{"compound": "orthorhombic Fe₂GeLi", "space_group": "Pmmn", "method": "r²SCAN", "E_form [eV/atom]": -0.06}
{"compound": "triclinic F₆HgTa", "space_group": "P1̄", "method": "rev-vdW-DF2", "theoretical density [g/cm^3]": 5.64, "decomposition energy ΔEd (compound minus competing phases) [meV/atom]": -8}
{"compound": "TiVMn3Sn", "space_group": "P3m1", "method": "r²SCAN", "E_form [eV/atom]": -0.20}
{"compound": "cubic S(210) surface", "space_group": "Pa3̄", "method": "r2SCAN+D4", "surface energy [J/m²]": 0.15}
{"compound": "tetragonal AlCuInTe₄", "space_group": "P4/nmm", "method": "r2SCAN+rVV10", "E_form [eV/atom]": -0.22}
{"compound": "trigonal AuCr₂O₄Sb", "space_group": "P3", "method": "r2SCAN+U+rVV10", "maximum local magnetic moment [μ_B]": 2.40, "magnitude of the spin polarization at the Fermi level [%]": 0.00, "energy change from FM to the most stable non-FM ordering [meV per magnetic atom]": -56}
{"compound": "spinel Ge₂N₄Ti", "method": "r²SCAN", "calculated smallest direct gap [eV]": 2.54}
{"compound": "ZnAl2TaS6", "space_group": "Imma", "method": "r2SCAN+rVV10", "total magnetic moment per atom [Bohr magnetons per atom]": 0.00}
{"compound": "rhombohedral BIr₃(101̄1) surface", "space_group": "R3̄c", "method": "r²SCAN", "work function φ [eV]": 5.32}
{"compound": "rhombohedral MgO₃Pb", "space_group": "R3c", "system": "light: lamp, lifetime: 1, gap: HSE06, bands: semilocal", "method": "a photovoltaic cell's simulation (drift-diffusion, with HSE06's gap and AMSET on r2SCAN's bands)", "power conversion efficiency under lamp illumination [%]": 11.6, "Voc (lamp illumination) [V]": 1.00, "short-circuit responsivity under the lamp spectrum [mA/W]": 150, "fill factor (FF) under the lamp [%]": 77}
{"compound": "triclinic Bi₂Na₅Nd₃O₁₀", "space_group": "P1̄", "method": "r2SCAN+rVV10", "remark": "4f moments left out", "total magnetic moment per atom [Bohr magnetons per atom]": 0.00}
{"compound": "orthorhombic Mg₂O₄Pb", "space_group": "Pmma", "system": "start: r²SCAN, carriers: holes", "method": "G0W0 from r2SCAN", "hole mass mh at the G_0W_0 level (min. over directions) [mₑ]": 1.78, "one-shot GW effective mass of holes in the heaviest direction [mₑ]": 18.44, "G0W0 hole density-of-states effective mass [mₑ]": 6.45, "assured valence-band density of states effective mass in the G0W0 approximation [mₑ]": 5.24, "G0W0 Fermi surface complexity factor for holes": 1.8, "assured Fermi surface complexity factor for holes from G0W0": 1.1}
{"compound": "orthorhombic Fe₂NiO₄", "space_group": "Ima2", "method": "r2SCAN+U", "theoretical density [g/cm^3]": 5.29, "measured": "Fe2NiO4 (Fd-3m): density = 5.39 g/cm³ (ceramic, X-ray density, X-ray diffraction)"}
{"compound": "Hf3N", "space_group": "P2/m", "method": "r²SCAN", "cell volume per atom [Å³/atom]": 17.0}
{"compound": "orthorhombic BFe₂Tc", "space_group": "Cmcm", "method": "r²SCAN", "maximum local magnetic moment [μ_B]": 2.40, "magnetization [T]": 0.00, "magnitude of the spin polarization at the Fermi level [%]": 0.00, "energy change from FM to the most stable non-FM ordering [meV per magnetic atom]": -74}
{"compound": "orthorhombic Cu₃FS", "space_group": "Pbcm", "method": "r2SCAN+rVV10", "theoretical density [g/cm^3]": 6.09, "decomposition energy ΔEd (compound minus competing phases) [meV/atom]": 40, "cohesive energy of the solid [eV/atom]": 3.92}